When orthorhombic lanthanum tantalate (Pbca) is calculated with r2SCAN, the V_zz(La) is 16.3 ×10²¹ V/m², the EFG asymmetry parameter η at the La site is 0.20, the size of the La NMR quadrupolar coupling C_Q is 81.2 MHz, the highest-frequency La NQR line is 17.3 MHz, the V_zz(Ta) is -15.5 ×10²¹ V/m² and the EFG asymmetry parameter η at the Ta site is 0.23.